First-principles data

According to WC, Ti3Co2PtGeSi2 (Amm2) (remark: doubtful: it includes the strain energy of another functional's geometry) has an energy relative to the composition-weighted average of Ti3Co3GeSi2 and Ti3Pt3GeSi2 in their P31m forms of -0.538 meV per atom.